BLYP predicts that Ge substituting for Al in CsAlO2 (Fd-3m) (1 in 8) has a net spin moment of the cell of 0.926 μB and a largest spin moment on one atom of 0.250 μB.
WC predicts that Tl_Mg in ordered KMg₀.₅Zn₀.₅F₃ (Fm-3m) (doped with 14.3% thallium) has a net spin moment of the cell of 1 μB and a largest spin moment on one atom of 0.373 μB.
PBE predicts that Ta substituting for Zr in CdZrCSe (P3m1) (1 in 9) has a net spin moment of the cell of 1 μB and a largest spin moment on one atom of 0.114 μB.
PBEsol predicts that N_S in rock-salt BaS (Fm-3m) (doped with 6.25% nitrogen) has a net spin moment of the cell of 1 μB and a largest spin moment on one atom of 0.960 μB.